## tetragonal FeNi4In5 (P4/mmm)
SevenNet-l3i5 (machine-learned potential) results
remark: without LO-TO splitting
highest Γ-point phonon frequency: 193 cm⁻¹

## monoclinic La4InSbSe2 (P2/m)
GGA-PBEsol results
remark: without LO-TO splitting
highest Γ-point phonon frequency: 159 cm⁻¹

## C12H9NOS2 (P21/c)
rVV10 results
remark: doubtful: the cell isn't fully relaxed; without LO-TO splitting
highest Γ-point phonon frequency: 3185 cm⁻¹

## tetragonal TaTiCu (P4/nmm)
PET-OMat-S (machine-learned potential) results
remark: without LO-TO splitting
highest Γ-point phonon frequency: 266 cm⁻¹

## tetragonal CaWSe4 (I41/a)
PET-MAD-S 1.6 (machine-learned potential) results
remark: without LO-TO splitting
highest Γ-point phonon frequency: 316 cm⁻¹

## cubic BaPtZn3 (Pm-3m)
MACE-MPA-0 (machine-learned potential) results
remark: without LO-TO splitting
highest Γ-point phonon frequency: 249 cm⁻¹

## Ni9ZnSb2 (P4/mmm)
GGA-PBEsol results
remark: without LO-TO splitting
highest Γ-point phonon frequency: 275 cm⁻¹

## orthorhombic Hf3Ga3Al2 (Pmmm)
PET-OMAD-S (machine-learned potential) results
remark: without LO-TO splitting
highest Γ-point phonon frequency: 299 cm⁻¹

## tetragonal CsCaP (P4/nmm)
GGA-PBEsol results
remark: without LO-TO splitting
highest Γ-point phonon frequency: 244 cm⁻¹

## hexagonal MoCo7 (P-6m2)
LDA results
remark: without LO-TO splitting
highest Γ-point phonon frequency: 312 cm⁻¹

## orthorhombic MnVPt6Ni (Fmm2)
PET-OMat-S (machine-learned potential) results
remark: without LO-TO splitting
highest Γ-point phonon frequency: 256 cm⁻¹

## SnF4 (C2/c), at 1 GPa
HSE06+D3 results
remark: without LO-TO splitting
highest Γ-point phonon frequency: 558 cm⁻¹

## cubic VMnFeZn (F-43m)
MACE-MPA-0 (machine-learned potential) results
remark: without LO-TO splitting
highest Γ-point phonon frequency: 241 cm⁻¹

## tetragonal BaSr2GaO4F (I4/mcm)
SevenNet-l3i5+D3(BJ) (machine-learned potential) results
remark: without LO-TO splitting
highest Γ-point phonon frequency: 634 cm⁻¹

## monoclinic C10H12N2 (Cc), at p = 1.5 GPa
rVV10 results
remark: without LO-TO splitting
highest Γ-point phonon frequency: 3117 cm⁻¹

## rhombohedral Sc6MoO12 (R-3)
PBEsol0 results
remark: without LO-TO splitting
highest Γ-point phonon frequency: 848 cm⁻¹

## 6H-Ba4Ta2O9 (P63/m), +2.4% uniaxial deformation along [1-100]
r²SCAN results
remark: without LO-TO splitting
highest Γ-point phonon frequency: 797 cm⁻¹

## tetragonal MnRu5Ga4 (P4/mmm)
r²SCAN results
remark: without LO-TO splitting
highest Γ-point phonon frequency: 283 cm⁻¹

## tetragonal EuMgAl3 (I-4m2)
GGA-PBEsol results
remark: without LO-TO splitting
highest Γ-point phonon frequency: 389 cm⁻¹

## Ag5Li3 (P4/mmm)
PET-MAD-S 1.6 (machine-learned potential) results
remark: without LO-TO splitting
highest Γ-point phonon frequency: 333 cm⁻¹

## rhombohedral PbZnTe2 (R3m), under biaxial strain of +2% in the (0001) plane
rVV10 results
remark: without LO-TO splitting
highest Γ-point phonon frequency: 181 cm⁻¹

## ZrW2Se8 (P-3m1)
GFN1-xTB (tight binding) results
remark: without LO-TO splitting
highest Γ-point phonon frequency: 380 cm⁻¹

## tetragonal ordered Ta0.1Nb0.9 (P4/mmm)
MACE-MPA-0 (machine-learned potential) results
remark: without LO-TO splitting
highest Γ-point phonon frequency: 212 cm⁻¹

## tetragonal TiCoAl2 (P4/mmm)
MACE-MPA-0 (machine-learned potential) results
remark: without LO-TO splitting
highest Γ-point phonon frequency: 331 cm⁻¹